When the N_O–Mg_Al center in theta-Al2O3 (charge +1, spin 1/2, on the O site with 3 Al at a mean 1.83 Å and the Al site with 6 O at a mean 1.93 Å, about C1 symmetry, nucleus: Al with 3 O at 1.72 to 1.76 Å and 1 N at 1.91 Å, 1.91 Å from the atom with the most spin) is calculated with r2SCAN on HSE06 geometries (remark: the isotropic part lacks core polarization), the isotropic ²⁷Al hyperfine coupling a is -26.4 MHz and the axial ²⁷Al hyperfine coupling b (A∥ = a + 2b) is 1.27 MHz.

When the Zr_Al–Ti_Al center in wurtzite AlN (charge +1, spin 1/2, about Cs symmetry, nucleus: Al with 4 N at 1.88 to 1.93 Å, 3.0 Å from the atom with the most spin) is calculated with hybrid DFT (HSE06) (remark: the isotropic part lacks core polarization), the isotropic ²⁷Al hyperfine coupling a is 22.7 MHz and the axial ²⁷Al hyperfine coupling b (A∥ = a + 2b) is 1.07 MHz.